Relaxed structures from a DFT study of MoCl5 adsorbed on Mo(321) precovered with 5.4 Al per nm²

They can include metastable forms and reference structures, such as a clean host or a free molecule. Learned potentials proposed many of the starting structures, and made any amorphous part.

A slab (Al6Cl5Mo67), relaxed in rev-vdW-DF2 with the first 30 atoms held:
78
Lattice="9.9571 0 0 -1.9914 11.1768 0 0 0 25" pbc="T T F"
Mo 0 0 6
Mo 7.966 1.863 6
Mo 5.974 3.726 6
Mo 3.983 5.588 6
Mo 1.991 7.451 6
Mo 0 9.314 6
Mo 2.987 0.532 6.841
Mo 0.996 2.395 6.841
Mo 8.961 4.258 6.841
Mo 6.97 6.121 6.841
Mo 4.978 7.983 6.841
Mo 2.987 9.846 6.841
Mo 5.974 1.065 7.683
Mo 3.983 2.927 7.683
Mo 1.991 4.79 7.683
Mo 0 6.653 7.683
Mo 7.966 8.516 7.683
Mo 5.974 10.379 7.683
Mo 8.961 1.597 8.525
Mo 6.97 3.46 8.525
Mo 4.978 5.322 8.525
Mo 2.987 7.185 8.525
Mo 0.996 9.048 8.525
Mo -0.996 10.911 8.525
Mo 3.983 0.266 9.366
Mo 1.991 2.129 9.366
Mo 0 3.992 9.366
Mo 7.966 5.854 9.366
Mo 5.974 7.717 9.366
Mo 3.983 9.58 9.366
Mo 6.98 0.803 10.203
Mo 4.976 2.659 10.187
Mo 2.978 4.52 10.202
Mo 0.994 6.379 10.212
Mo -0.986 8.245 10.202
Mo 6.979 10.124 10.198
Mo 6.009 5.055 11.041
Mo 0.045 1.326 11.061
Mo 8.015 3.189 11.057
Mo 4.02 6.906 11.051
Mo 2.041 8.772 11.051
Mo 0.051 10.631 11.062
Mo 3.013 1.846 11.902
Mo -0.98 5.553 11.935
Mo 6.987 7.412 11.867
Mo 5.026 9.281 11.886
Mo 3.023 11.141 11.895
Mo 1.009 3.723 11.957
Mo 7.955 0.55 12.733
Mo 5.953 2.428 12.655
Mo 3.985 4.278 12.674
Mo 1.963 6.124 12.681
Mo -0.02 7.955 12.708
Mo 7.956 9.84 12.67
Mo 3.054 8.49 13.545
Mo 1.046 1.038 13.589
Mo 8.994 2.889 13.599
Mo 7.011 4.742 13.591
Mo 5.052 6.622 13.568
Mo 1.044 10.355 13.567
Mo 4.046 1.626 14.27
Mo 7.97 7.254 14.338
Mo 6.051 9.062 14.291
Mo 4.03 10.884 14.26
Mo 2.078 3.456 14.352
Mo -0.061 5.312 14.56
Al 6.751 2.197 15.103
Al 2.919 6.118 15.141
Al 8.897 0.437 15.246
Al 0.98 7.973 15.159
Al -1.099 9.765 15.168
Al 4.809 4.229 15.255
Mo 8.279 3.843 16.375
Cl 0.817 3.88 16.467
Cl 8.476 6.284 16.529
Cl 8.503 1.401 17.267
Cl 5.852 4.144 17.27
Cl 8.645 4.136 18.733

A slab (Al6Cl5Mo67), relaxed in rev-vdW-DF2 with the first 30 atoms held:
78
Lattice="9.9571 0 0 -1.9914 11.1768 0 0 0 25" pbc="T T F"
Mo 0 0 6
Mo 7.966 1.863 6
Mo 5.974 3.726 6
Mo 3.983 5.588 6
Mo 1.991 7.451 6
Mo 0 9.314 6
Mo 2.987 0.532 6.841
Mo 0.996 2.395 6.841
Mo 8.961 4.258 6.841
Mo 6.97 6.121 6.841
Mo 4.978 7.983 6.841
Mo 2.987 9.846 6.841
Mo 5.974 1.065 7.683
Mo 3.983 2.927 7.683
Mo 1.991 4.79 7.683
Mo 0 6.653 7.683
Mo 7.966 8.516 7.683
Mo 5.974 10.379 7.683
Mo 8.961 1.597 8.525
Mo 6.97 3.46 8.525
Mo 4.978 5.322 8.525
Mo 2.987 7.185 8.525
Mo 0.996 9.048 8.525
Mo -0.996 10.911 8.525
Mo 3.983 0.266 9.366
Mo 1.991 2.129 9.366
Mo 0 3.992 9.366
Mo 7.966 5.854 9.366
Mo 5.974 7.717 9.366
Mo 3.983 9.58 9.366
Mo 6.97 0.794 10.195
Mo 4.983 2.664 10.203
Mo 2.993 4.529 10.209
Mo 1.007 6.391 10.206
Mo -0.992 8.244 10.196
Mo 6.963 10.106 10.197
Mo 0.032 10.639 11.034
Mo 0.041 1.327 11.052
Mo 8.013 3.193 11.056
Mo 6.027 5.044 11.063
Mo 4.034 6.901 11.058
Mo 2.036 8.782 11.066
Mo 3.022 1.811 11.899
Mo 1.04 3.698 11.899
Mo -0.951 5.553 11.907
Mo 6.992 7.43 11.912
Mo 4.999 9.305 11.932
Mo 2.997 11.162 11.892
Mo 7.947 0.546 12.654
Mo 5.956 2.374 12.685
Mo 3.969 4.238 12.687
Mo 1.988 6.146 12.74
Mo -0.026 8.017 12.679
Mo 7.958 9.868 12.667
Mo 1.051 1.04 13.546
Mo 3.026 8.501 13.538
Mo 9.016 2.918 13.564
Mo 7.011 4.759 13.59
Mo 5.037 6.635 13.58
Mo 1.033 10.355 13.606
Mo 2.056 3.471 14.287
Mo 0.052 5.324 14.28
Mo 8.027 7.214 14.278
Mo 6.042 9.053 14.358
Mo 4.004 10.949 14.44
Mo 4.025 1.504 14.464
Al 8.877 0.555 15.126
Al 0.844 7.864 15.143
Al 6.883 2.338 15.177
Al 4.864 4.133 15.164
Al 2.933 5.975 15.211
Al -1.209 9.818 15.222
Mo 2.202 10.011 16.284
Cl 4.716 9.679 16.459
Cl 3.485 1.197 16.761
Cl 2.308 7.411 17.064
Cl -0.25 9.698 17.25
Cl 2.571 10.179 18.645

A slab (Al6Cl5Mo67), relaxed in rev-vdW-DF2 with the first 30 atoms held:
78
Lattice="9.9571 0 0 -1.9914 11.1768 0 0 0 25" pbc="T T F"
Mo 0 0 6
Mo 7.966 1.863 6
Mo 5.974 3.726 6
Mo 3.983 5.588 6
Mo 1.991 7.451 6
Mo 0 9.314 6
Mo 2.987 0.532 6.841
Mo 0.996 2.395 6.841
Mo 8.961 4.258 6.841
Mo 6.97 6.121 6.841
Mo 4.978 7.983 6.841
Mo 2.987 9.846 6.841
Mo 5.974 1.065 7.683
Mo 3.983 2.927 7.683
Mo 1.991 4.79 7.683
Mo 0 6.653 7.683
Mo 7.966 8.516 7.683
Mo 5.974 10.379 7.683
Mo 8.961 1.597 8.525
Mo 6.97 3.46 8.525
Mo 4.978 5.322 8.525
Mo 2.987 7.185 8.525
Mo 0.996 9.048 8.525
Mo -0.996 10.911 8.525
Mo 3.983 0.266 9.366
Mo 1.991 2.129 9.366
Mo 0 3.992 9.366
Mo 7.966 5.854 9.366
Mo 5.974 7.717 9.366
Mo 3.983 9.58 9.366
Mo 6.978 0.787 10.201
Mo 4.986 2.657 10.194
Mo 2.994 4.529 10.199
Mo 1.003 6.398 10.206
Mo -0.995 8.245 10.192
Mo 6.965 10.106 10.199
Mo 4.027 6.912 11.047
Mo 0.047 1.323 11.07
Mo 8.016 3.183 11.054
Mo 6.027 5.048 11.054
Mo 2.018 8.794 11.075
Mo 0.04 10.643 11.053
Mo 3.022 1.813 11.907
Mo 1.041 3.708 11.889
Mo -0.95 5.546 11.889
Mo 6.998 7.423 11.907
Mo 4.99 9.304 11.941
Mo 2.991 11.142 11.92
Mo 7.951 0.531 12.674
Mo 5.985 2.382 12.663
Mo 3.978 4.26 12.655
Mo 1.998 6.145 12.724
Mo -0.03 8.021 12.689
Mo 7.961 9.865 12.667
Mo 1.05 1.068 13.536
Mo 9.01 2.909 13.573
Mo 7.016 4.752 13.576
Mo 5.03 6.624 13.583
Mo 3.019 8.45 13.552
Mo 1.061 10.337 13.757
Mo 7.996 7.16 14.249
Mo 4.055 1.685 14.317
Mo 2.068 3.532 14.297
Mo 0.064 5.293 14.286
Mo 6.038 9.016 14.364
Mo 3.98 10.894 14.477
Al 8.893 0.534 15.144
Al 0.789 7.756 15.126
Al 6.829 2.299 15.164
Al 4.845 4.188 15.162
Al -1.317 9.692 15.228
Al 2.927 6.103 15.303
Cl 3.058 0.407 16.124
Mo 2.39 9.515 16.288
Cl 4.853 9.671 16.468
Cl -0.117 8.958 17.155
Cl 2.957 7.173 17.321
Cl 2.616 10.173 18.569

A slab (Al6Cl5Mo67), relaxed in rev-vdW-DF2 with the first 30 atoms held:
78
Lattice="9.9571 0 0 -1.9914 11.1768 0 0 0 25" pbc="T T F"
Mo 0 0 6
Mo 7.966 1.863 6
Mo 5.974 3.726 6
Mo 3.983 5.588 6
Mo 1.991 7.451 6
Mo 0 9.314 6
Mo 2.987 0.532 6.841
Mo 0.996 2.395 6.841
Mo 8.961 4.258 6.841
Mo 6.97 6.121 6.841
Mo 4.978 7.983 6.841
Mo 2.987 9.846 6.841
Mo 5.974 1.065 7.683
Mo 3.983 2.927 7.683
Mo 1.991 4.79 7.683
Mo 0 6.653 7.683
Mo 7.966 8.516 7.683
Mo 5.974 10.379 7.683
Mo 8.961 1.597 8.525
Mo 6.97 3.46 8.525
Mo 4.978 5.322 8.525
Mo 2.987 7.185 8.525
Mo 0.996 9.048 8.525
Mo -0.996 10.911 8.525
Mo 3.983 0.266 9.366
Mo 1.991 2.129 9.366
Mo 0 3.992 9.366
Mo 7.966 5.854 9.366
Mo 5.974 7.717 9.366
Mo 3.983 9.58 9.366
Mo 6.974 0.804 10.191
Mo 4.981 2.671 10.207
Mo 2.995 4.519 10.2
Mo 0.998 6.385 10.208
Mo -0.994 8.245 10.197
Mo 6.977 10.12 10.2
Mo 8.021 3.185 11.047
Mo 0.054 1.327 11.06
Mo 6.022 5.042 11.062
Mo 4.038 6.905 11.055
Mo 2.026 8.777 11.055
Mo 0.045 10.641 11.06
Mo 3.027 1.827 11.909
Mo 1.03 3.7 11.922
Mo -0.966 5.564 11.915
Mo 6.975 7.441 11.902
Mo 4.992 9.302 11.88
Mo 3.01 11.148 11.885
Mo 7.931 0.533 12.664
Mo 5.956 2.373 12.68
Mo 3.959 4.285 12.724
Mo 1.971 6.134 12.672
Mo -0.025 7.993 12.674
Mo 7.968 9.832 12.687
Mo 7.013 4.725 13.542
Mo 3.047 8.492 13.514
Mo 1.038 1.028 13.6
Mo 9.02 2.904 13.577
Mo 5.056 6.633 13.574
Mo 1.052 10.361 13.596
Mo 4.069 1.549 14.311
Mo 2.046 3.479 14.298
Mo 0.066 5.328 14.384
Mo 8.002 7.194 14.395
Mo 5.979 9.045 14.371
Mo 4.051 10.946 14.386
Al 8.854 0.533 15.117
Al 0.964 7.918 15.12
Al 6.851 2.301 15.191
Al 4.861 4.044 15.18
Al 2.777 6.008 15.177
Al -1.1 9.774 15.205
Cl 8.324 5.86 16.515
Mo 6.591 7.755 16.471
Cl 4.684 9.467 16.531
Cl 4.683 5.972 16.735
Cl -1.633 9.46 17.364
Cl 6.371 7.536 18.86

A slab (Al6Cl5Mo67), relaxed in rev-vdW-DF2 with the first 30 atoms held:
78
Lattice="9.9571 0 0 -1.9914 11.1768 0 0 0 25" pbc="T T F"
Mo 0 0 6
Mo 7.966 1.863 6
Mo 5.974 3.726 6
Mo 3.983 5.588 6
Mo 1.991 7.451 6
Mo 0 9.314 6
Mo 2.987 0.532 6.841
Mo 0.996 2.395 6.841
Mo 8.961 4.258 6.841
Mo 6.97 6.121 6.841
Mo 4.978 7.983 6.841
Mo 2.987 9.846 6.841
Mo 5.974 1.065 7.683
Mo 3.983 2.927 7.683
Mo 1.991 4.79 7.683
Mo 0 6.653 7.683
Mo 7.966 8.516 7.683
Mo 5.974 10.379 7.683
Mo 8.961 1.597 8.525
Mo 6.97 3.46 8.525
Mo 4.978 5.322 8.525
Mo 2.987 7.185 8.525
Mo 0.996 9.048 8.525
Mo -0.996 10.911 8.525
Mo 3.983 0.266 9.366
Mo 1.991 2.129 9.366
Mo 0 3.992 9.366
Mo 7.966 5.854 9.366
Mo 5.974 7.717 9.366
Mo 3.983 9.58 9.366
Mo 6.981 0.805 10.195
Mo 4.981 2.668 10.194
Mo 2.98 4.533 10.206
Mo 1.001 6.384 10.201
Mo -0.993 8.258 10.206
Mo 6.978 10.117 10.205
Mo 6.019 5.043 11.046
Mo 0.052 1.324 11.067
Mo 8.018 3.187 11.059
Mo 4.018 6.901 11.058
Mo 2.046 8.775 11.055
Mo 0.044 10.649 11.059
Mo 3.012 1.836 11.906
Mo 1.022 3.718 11.935
Mo -0.978 5.575 11.904
Mo 6.976 7.433 11.881
Mo 5.025 9.291 11.885
Mo 3.032 11.158 11.884
Mo -0.012 7.992 12.643
Mo 7.953 0.525 12.673
Mo 5.944 2.4 12.663
Mo 3.946 4.263 12.684
Mo 7.947 9.833 12.745
Mo 1.957 6.16 12.758
Mo 6.981 4.738 13.546
Mo 5.015 6.603 13.539
Mo 3.074 8.513 13.544
Mo 1.048 1.048 13.605
Mo 8.976 2.886 13.576
Mo 1.071 10.373 13.562
Mo 4.049 1.603 14.292
Mo 2.069 3.476 14.315
Mo 8.006 7.196 14.347
Mo 4.069 10.91 14.295
Mo -0.005 5.388 14.403
Mo 6.025 9.088 14.37
Al 0.999 7.969 15.093
Al 8.809 0.469 15.173
Al 6.787 2.298 15.181
Al 4.821 4.156 15.198
Al -0.991 9.793 15.242
Al 2.912 6.002 15.254
Cl 6.645 7.579 16.432
Cl -0.505 4.678 16.671
Mo -0.815 7.09 16.719
Cl 1.775 7.011 17.275
Cl -0.863 9.567 17.458
Cl 8.696 6.772 19.031
